Calculated properties

Calculations on an O atom (bonded to 1 In and 2 Ga at 1.81 to 2.08 Å) in a-InGaZnO4 at a low density of 5.24 g/cm³ (defect-free, melt-quenched sample 5) with r2SCAN with semicore states (remark: such values missed their lab check; a learned potential made the glass) yield a NQCC C_Q for ¹⁷O of 5.81 MHz.